Computed values

orthorhombic LuTaO₄ (lutetium tantalate) [Cmc2₁], +1% uniaxial strain along [001]; r2SCAN; longest Ta bond length in the first coordination shell: 2.153 Å; avg. transverse strain εT: -0.199 %
monoclinic Ta₉Ir [C2/m], -1% uniaxial strain along [010]; r2SCAN; longest Ta bond length in the first coordination shell: 3.315 Å; avg. transverse strain εT: 0.368 %
monoclinic TaPt₂Se₃Te₃ [Cm], at 2 GPa; r²SCAN+D3(BJ); longest Ta bond length in the first coordination shell: 2.823 Å; volumetric strain: -5.366 %
monoclinic TaPCl [Cm], +2% biaxial strain in the (001) plane; r²SCAN+D3(BJ); longest Ta bond length in the first coordination shell: 2.720 Å; out-of-plane strain normal to (001): -1.561 %
monoclinic BaTa₂Se₂S₄ [Cm], at 0.5 GPa; HSE06; longest Ta bond length in the first coordination shell: 2.829 Å; volumetric strain: -1.148 %
orthorhombic Ta₁₂RhAuSb₂ [Pmm2], +0.8% biaxial strain in the (001) plane; r2SCAN; longest Ta bond length in the first coordination shell: 3.253 Å; out-of-plane strain normal to (001): -0.440 %
orthorhombic TaNbO₄ [Pmn2₁], at 10 GPa; r2SCAN; longest Ta bond length in the first coordination shell: 2.039 Å; volumetric strain: -3.650 %
orthorhombic Ta₃Mo₅ [Imm2], +1% biaxial strain in the (100) plane; r2SCAN; longest Ta bond length in the first coordination shell: 3.275 Å; out-of-plane strain normal to (100): -0.652 %
orthorhombic Hf₃Ta₃Si₄ [Amm2], +1% uniaxial strain along [100]; r2SCAN; longest Ta bond length in the first coordination shell: 2.738 Å; avg. transverse strain εT: -0.252 %
monoclinic ZrTaSn₂S₈ [P2/m], -1.2% biaxial strain in the (100) plane; r²SCAN+D3(BJ); longest Ta bond length in the first coordination shell: 2.480 Å; out-of-plane strain normal to (100): 1.079 %
Ta2CoIrGe2 [Pmc21], -1.2% biaxial strain in the (100) plane; r2SCAN; longest Ta bond length in the first coordination shell: 3.318 Å; out-of-plane strain normal to (100): 1.346 %
monoclinic Sn₂Ta₂O₇ [C2/m], +2% biaxial strain in the (001) plane; r2SCAN; longest Ta bond length in the first coordination shell: 1.968 Å; out-of-plane strain normal to (001): -1.996 %
orthorhombic LaTaN₂O [Fmmm], -1.5% biaxial strain in the (001) plane; HSE06; longest Ta bond length in the first coordination shell: 2.079 Å; out-of-plane strain normal to (001): 0.889 %
Ta2W5 [C2/m], +3% biaxial strain in the (001) plane; r2SCAN; longest Ta bond length in the first coordination shell: 3.285 Å; out-of-plane strain normal to (001): -2.347 %
monoclinic Ta₂O₅ (tantala) [C2/m], +2.4% uniaxial strain along [100]; r2SCAN; longest Ta bond length in the first coordination shell: 2.085 Å; avg. transverse strain εT: 0.030 %
orthorhombic Ta₂Ni₅Pd₅ [Pmmm], -1% uniaxial strain along [010]; r2SCAN; longest Ta bond length in the first coordination shell: 2.698 Å; avg. transverse strain εT: 0.383 %